dicobalt hexacarbonyl tert-butylacetylene adsorbed on bare Si(100), with buckled dimers (p(2×2)), coverage 0.42 per nm², intact by r2SCAN+rVV10 (remark: partly dissociated, with a bond stretched by over 18%) → adsorption-induced vacuum level shift -0.01 eV